Calculated properties

| formula | space group | functional | result |
|---|---|---|---|
| tetragonal ZnEuSb<sub>2</sub> | P4/nmm | r2SCAN+rVV10 | Bader partial charge averaged over Eu sites 1.31 e; Bader partial charge averaged over Zn sites 0.23 e; Bader partial charge averaged over Sb sites -0.77 e |
| CuS2 | Pnnm | r2SCAN | Bader partial charge averaged over Cu sites 0.68 e; Bader partial charge averaged over S sites -0.34 e |